Computed values

Formula	Space group	Case	Functional	Remark	Conduction-band effective mass [m_0]
Al2SeSH2	P1	-	r2SCAN+D3(BJ)	doubtful	0.74
BeHgCdSe3	Imm2	-	rSCAN	-	0.10
CsTlZrBr6	R3	-	r2SCAN+rVV10	doubtful	1.58
Bi6O8S	R-3	-	optPBE-vdW	-	0.40
rock-salt CsF	Fm-3m	+1.6% uniaxial strain along [001]	WC	-	0.41
Cs2K3NaH4Cl2	C2	-	GGA-PBEsol	-	0.57
NaAgGa2Te4	I-4	-	r²SCAN	-	0.14
GeSn4SeTe4	I4mm	-	HSE	-	0.17